First-principles data

a hydrogen-like model (on r²SCAN+rVV10's band mass) predicts that N on the O site (N_{O}) in hexagonal O2 Sc2 Se1 (P63/mmc, hexagonal) (remark: a hydrogen-like estimate) has a dopant acceptor level above the VBM of 0.04 eV and a depth ΔE of the deepest defect level from the closer of Ec and Ev of 0.04 eV.